[DD-r2SCAN] polar orthorhombic HfO2 (Pca2_1), F–Y defect pair (F_O–Y_Hf), most stable geometry for each charge state (remark: not checked against measurements): relaxation volume for q = +1, EF at the VBM = 7.3 Å3, relaxation volume ΔV_rel of the +1 charge state, Fermi energy at the conduction band edge = 9.1 Å3
[r2SCAN meta-GGA] amorphous In-Ga-Zn oxide (In:Ga:Zn = 2:1:2), O atom (bonded to 2 In and 1 Ga; 3.22 Å from the defect) at an O vacancy (charge 0; the missing O was bonded to 1 In, 1 Ga and 1 Zn; nearest metals Ga at 1.6 Å, In at 1.6 Å, Zn at 2.0 Å, In at 3.3 Å and Zn at 3.4 Å) (remark: not checked against measurements; a learned potential made the glass; with the core hole its sign may differ): initial-state oxygen 1s core-electron binding energy minus its mean value in the film without defects = -0.16 eV, initial-state O 1s core-level binding energy shift relative to the same atom in the defect-free structure = -0.14 eV
[DD-r2SCAN] cubic BAs, Sn atom occupying a B lattice site (Sn_B), most stable geometry for each charge state (remark: not checked against measurements): relaxation volume for q = +1, EF at the VBM = 24.7 Å3, relaxation volume ΔV_rel of the +1 charge state, Fermi energy at the conduction band edge = 23.7 Å3, strain derivative of the defect formation energy, dE_f/dε, for biaxial tension in the (001) plane, q = +1, EF at the VBM = -344 meV/%, dE_f/dε (uniaxial stress ∥ [110], tensile ε > 0, q = +1, EF = E_VBM) = -169 meV/%
[r2SCAN meta-GGA] amorphous gallium-zinc oxide (2:1 Ga:Zn), Zn atom (neighbours O at 2.04, 2.06, 2.09, 2.16 and 2.19 Å; nearest metal Ga at 2.93 Å; 5.68 Å from the defect) at an O vacancy holding one H (charge 0; as H on metal; the missing O was bonded to 2 Ga and 1 Zn; nearest metals Ga at 1.8 Å, Ga at 2.0 Å, Zn at 2.4 Å, Ga at 3.6 Å and Ga at 3.6 Å) (remark: not checked against measurements; a learned potential made the glass; it may ionize in a larger cell; the isotropic part lacks core polarization; this form is never the stable one in HSE06): A_iso(⁶⁷Zn) = 40.5 MHz, principal ⁶⁷Zn hyperfine coupling constant of smallest magnitude = 39.5 MHz, principal value of A(⁶⁷Zn) with the second-largest magnitude = 40.0 MHz, ⁶⁷Zn HFC tensor principal value of greatest magnitude = 42.1 MHz